| formula | space group | system | method | remark | result |
|---|---|---|---|---|---|
| La2YAl3O9 | P4/mmm | (001)-plane biaxial strain: +0.75% | GGA-PBE | - | average volume per atom 10.9 A^3/atom |
| Mn6Os7Ga16 | Fm-3m | - | GGA-PBE | - | largest single-site spin moment (m_max) 3.060 μB |
| GeBr4 | P-43m | (001) biaxial strain, ε_∥ = +4.5%, ε_⊥ = 0 | r2SCAN+D3(BJ) | - | calculated VBM–CBM gap 2.93 eV |
| Cs2HgTe2 | Pbam | in the unit cell of Cs2HgSe2 | r²SCAN | doubtful | electron effective mass m* 0.64 mₑ |
| HfNiSi2 | Pmn2_1 | +1.5% axial strain along [100] at fixed cross-section | GGA-PBE | - | calculated VBM–CBM gap 0.00 eV |
| ordered Sn0.5Ge0.5Te | P4/mmm | - | LDA | - | average volume per atom 27.6 A^3/atom |
| WTe2 | - | sheet | HSE | - | electron affinity χ 3.31 eV |
| ordered Sn0.5Ge0.5 | R-3m | - | rev-vdW-DF2 | doubtful | mean Fermi velocity ⟨v_F⟩ 7.032 10⁵ m/s |
| Hg2Zn5S6Se | R3m | - | LDA | - | ΔE_f -0.69 eV/atom |
| Mn3ZnCr8O16 | C222 | - | PBE+U | - | largest single-site spin moment (m_max) 4.570 μB |
| MgPbSSe | R3m | - | r2SCAN+SOC | doubtful: it includes the strain energy of another functional's geometry | ΔE_f -1.03 eV/atom |
| ZrWTi2Si4 | Pmm2 | - | r²SCAN | - | average volume per atom 15.8 A^3/atom |